With HSE06, we obtain for Cu2MgSnTe4 (space group I-42m) a formation energy from the elements of -0.5 eV atom⁻¹.